Computed values

[PBEsol on r2SCAN geometries] amorphous Al2O3 film with Mo(110) top and bottom electrodes and 6.2 × 10¹⁴ cm⁻² of extra oxygen, interstitial O (1.1 Å outside the electrode's outer plane; nearest its centre are O at 0.0 Å, Al at 1.9 Å and Mo at 2.1 Å) in a stack (remark: atoms' shifts narrowly missed their lab check; one small model of the interface; the stack has a lower, rebuilt form): defect-induced initial-state Al 2p core-level shift for one atom 3.5 Å from the defect center = -0.19 eV, defect-induced initial-state Mo 3d core-level shift for one atom 3.6 Å from the defect center = 0.02 eV, average initial-state Al 2p BE shift due to the defect for 2 atoms 3.7 Å from its center = -0.06 eV
[PBEsol on HSE06 geometries] amorphous Al2O3 on amorphous In3GaZn2O8, O vacancy with added F (charge +1; 1.8 Å into the amorphous Al2O3 from the interface; nearest its centre are F at 0.0 Å, Al at 1.8 Å and Al at 1.9 Å) in a stack (remark: atoms' shifts narrowly missed their lab check; one small model of the interface; includes a wider rearrangement of the stack): defect-induced initial-state Al 2p core-level shift for one atom 1.8 Å from the defect center = 0.71 eV, defect-induced initial-state Al 2p core-level shift for one atom 1.9 Å from the defect center = 0.68 eV, defect-induced initial-state O 1s core-level shift for one atom 2.5 Å from the defect center = 0.53 eV, defect-induced initial-state Ga 2p core-level shift for one atom 2.5 Å from the defect center = 0.29 eV, defect-induced initial-state O 1s core-level shift for one atom 2.6 Å from the defect center = 0.26 eV, change in O 1s binding energy on introducing the defect (initial-state model, single atom, lower in value of 2 kinds of site 2.7 Å from the defect centre) = 0.37 eV
[PBEsol on HSE06 geometries] Al2O3 on (0001) Al0.25Ga0.75N, interstitial H (charge -1; 3.4 Å into the amorphous Al2O3 from the interface at the Ga face (0001) of Al0.25Ga0.75N; nearest its centre are H at 0.0 Å, Al at 1.6 Å and Al at 1.7 Å) in a stack (remark: atoms' shifts narrowly missed their lab check; one small model of the interface; the glass has partly ordered): defect-induced initial-state Al 2p core-level shift for one atom 1.6 Å from the defect center = -0.41 eV, defect-induced initial-state Al 2p core-level shift for one atom 1.7 Å from the defect center = -0.35 eV, mean defect-induced initial-state ΔE_B(O 1s) over 2 atoms 2.4 Å from the defect's centre (3rd highest of 3 groups there) = -0.42 eV, defect-induced initial-state O 1s core-level shift averaged over 2 atoms at 2.4 Å from the defect centre, 2nd highest of the 3 groups at that distance = -0.34 eV, defect-induced O 1s BE shift without final-state effects (one atom 2.4 Å from the defect center, maximum signed value of the 3 site types there) = -0.17 eV, defect-induced initial-state O 1s core-level shift for one atom 2.5 Å from the defect center = -0.46 eV
[PBEsol on HSE06 geometries] Al2O3 on 4H-SiC(0001), O vacancy (charge +2; 2.1 Å into the amorphous Al2O3 from the interface at the C face (000-1) of 4H-SiC; nearest its centre are Al at 1.7 Å, O at 1.9 Å and Al at 2.0 Å) in a stack (remark: atoms' shifts narrowly missed their lab check; one small model of the interface; includes a wider rearrangement of the stack): defect-induced initial-state Al 2p core-level shift for one atom 3.2 Å from the defect center = 0.61 eV, change in O 1s binding energy on introducing the defect (initial-state model, single atom, lower in value of 2 kinds of site 3.4 Å from the defect centre) = 0.08 eV, initial-state ΔBE(O 1s) due to the defect (single atom, higher ΔBE of 2 site types 3.4 Å from defect center) = 0.48 eV, defect-induced initial-state O 1s core-level shift for one atom 3.5 Å from the defect center = 0.43 eV, defect-induced initial-state Al 2p core-level shift for one atom 3.5 Å from the defect center = 1.33 eV
[PBEsol on HSE06 geometries] amorphous ZrO2/amorphous Al2O3 heterostructure, O vacancy (charge -1; spin moment 1 μB; 0.1 Å into the amorphous Al2O3 from the interface; nearest its centre are Al at 1.7 Å, Zr at 2.0 Å and Zr at 2.2 Å) in a stack (remark: atoms' shifts narrowly missed their lab check; one small model of the interface): defect-induced initial-state Al 2p core-level shift for one atom 1.7 Å from the defect center = -0.65 eV, defect-induced initial-state Zr 3d core-level shift for one atom 2.0 Å from the defect center = -0.72 eV, defect-induced initial-state Zr 3d core-level shift for one atom 2.2 Å from the defect center = -0.73 eV, defect-induced initial-state O 1s core-level shift for one atom 2.4 Å from the defect center = 0.02 eV, defect-induced initial-state O 1s core-level shift for one atom 2.8 Å from the defect center = -0.08 eV, defect-induced ΔE_B(O 1s) (initial state, one atom 3.0 Å from the defect center, 3rd highest of 3 distinct values there) = -0.55 eV
[PBEsol on HSE06 geometries] amorphous Al2O3 on β-Ga2O3(-201), O vacancy (charge +2; 4.4 Å into the amorphous Al2O3 from the interface; nearest its centre are Al at 2.1 Å, Al at 2.2 Å and Al at 2.2 Å) in a stack (remark: atoms' shifts narrowly missed their lab check; one small model of the interface; the glass has partly ordered): defect-induced initial-state Al 2p core-level shift for one atom 2.1 Å from the defect center = 1.56 eV, change in Al 2p binding energy on introducing the defect (initial-state model, single atom, lower in value of 2 kinds of site 2.2 Å from the defect centre) = 0.99 eV, initial-state ΔBE(Al 2p) due to the defect (single atom, higher ΔBE of 2 site types 2.2 Å from defect center) = 1.15 eV, defect-induced initial-state O 1s core-level shift for one atom 2.2 Å from the defect center = 2.16 eV, defect-induced initial-state O 1s core-level shift for one atom 2.3 Å from the defect center = 1.55 eV, defect-induced initial-state O 1s core-level shift for one atom 2.4 Å from the defect center = 0.97 eV